First-principles data

Crystal & Symmetry & Method & Wavelength at the reflectance minimum [nm] & dip reflectance [%] \\
\hline
ordered Sr$_{0.75}$Ca$_{0.25}$Zn$_{2}$ & R3m & r²SCAN & 530 & 65 \\